- Sn-doped Σ3 (111)[1$\bar{1}$0] symmetric tilt grain boundary of fcc Rh, Γ = 1/0.75 atoms/nm²: RPBE (remark: the same calculation in r2SCAN missed its lab check) min E$_{seg}$ vs. substitutional solute in bulk Rh (E$_{seg}$ < 0: segregation favored) -0.03 eV
- palladium at the coincidence-lattice interface of rhodium (111) with the aluminum-terminated (0001) face of α-phase Al$_2$O$_3$, solute on the most open Rh site, one per 0.75 nm², 3:1 cell match, 30° rotation, Al$_2$O$_3$ strain -2.2% and -2.2%: r2SCAN (remark: not checked against measurements; an idealized interface, with no sites tried inside the Al2O3; the cell's two interfaces act on each other across the thin layer; the host has moments that may be an artifact) segregation energy from substitutional solution in bulk rhodium (negative when the solute is bound) 0.03 eV